DFT results

Formula, Symmetry, Method, ΔE relative to P4/mbm [meV atom⁻¹]
HfSrO3, No. 63, DFT-r2SCAN, -7.41